Simulation summary

formula & space group & theory & critical temperature T_c (Coulomb pseudopotential μ* = 0.10) [K] & critical temperature T_c (Coulomb pseudopotential μ* = 0.16) [K] \\
\hline
LaMg2AuSn & I4mm & r2SCAN & 0.17 & 0.00 \\
tetragonal Sn3PdSr & I4mm, tetragonal & r2SCAN & 0.68 & 0.14 \\
orthorhombic AlIrRhY2 & Imm2, orthorhombic & r2SCAN & 2.0 & 0.67 \\
tetragonal Sn2Zn2Ba & P4/nmm, tetragonal & r2SCAN & 0.23 & 0.00 \\
D8m Mo5Si3 & - & r2SCAN & 2.4 & 0.62 \\
cubic W3Ti & Fm-3m, cubic & r2SCAN & 0.47 & 0.00 \\
Y2CoAl4Ge2 & I4/mmm & r2SCAN & 0.00 & 0.00 \\
orthorhombic Zn3Ba & Pmmn, orthorhombic & r2SCAN & 3.7 & 2.0 \\
monoclinic In3Rh2La3 & C2/m, monoclinic & r2SCAN & 0.87 & 0.21 \\
hexagonal Ir2Mg4GeSi & P-6m2, hexagonal & r2SCAN & 0.00 & 0.00 \\
rhombohedral CuIr3 & R-3m, rhombohedral & PBEsol + SOC & 0.15 & 0.00 \\
cubic PdSe2 & - & r2SCAN & 7.2 & 4.3 \\
γ′-AlCu3 & - & r2SCAN & 0.00 & 0.00 \\
tetragonal Cd2Au4Sr & I4/mmm, tetragonal & r2SCAN & 0.00 & 0.00 \\
rock-salt SnAs & - & PBEsol + SOC & 1.4 & 0.36 \\
TiAs2 & Pnnm & r2SCAN & 0.00 & 0.00 \\